{"compound": "bare Cu(111) versus methylated amorphous SiO2 (a model of SiOCH), with 2.8 Si-CH3 and 1.4 OH per nm²", "system": "initial uptake of trichloro(cyclopentadienyl)hafnium with no inhibitor, precursor at 10 Pa", "method": "transition-state theory on rev-vdW-DF2//r²SCAN+rVV10 (no better than guessing on published processes)", "remark": "this method missed its lab check on sticking probabilities; first steps on ideal surfaces, not a film's selectivity; one patch of a glass that a learned potential made; the limits are for a further step that takes 1 s or no time; the slab may have a lower form; this approach missed its lab check on selectivity", "lower estimate of log10 of the relative uptake rate, Cu(111) vs. SiOCH, at T = 150 °C": -6.9, "lower estimate of log10 of the relative uptake rate, Cu(111) vs. SiOCH, at T = 250 °C": -7.8, "lower estimate of log10 of the relative uptake rate, Cu(111) vs. SiOCH, at T = 350 °C": -8.5, "upper bound on log10 of the uptake-rate ratio, Cu(111) to SiOCH, at 150 °C": 2.6, "upper bound on log10 of the uptake-rate ratio, Cu(111) to SiOCH, at 250 °C": 2.7, "upper bound on log10 of the uptake-rate ratio, Cu(111) to SiOCH, at 350 °C": 2.4}